Computed values

Compound	Symmetry	System	Functional	Remark	Conductance in the ballistic limit [G₀]	G_ballistic/A [×10¹⁵ S/m²]	Ballistic conductance per unit area relative to bulk	Bulk-normalized conductivity (CRTA, same τ as bulk)
RuAl (ruthenium monoaluminide)	Pm-3m	free-standing 1.17 nm diameter [100] nanowire, 24 atoms per repeat, as Al12Ru12, 300 K, current along the wire	PBEsol on rescaled r²SCAN geometries	not checked against measurements; functionals differ widely on its moments	14.7	1.07	0.838	0.589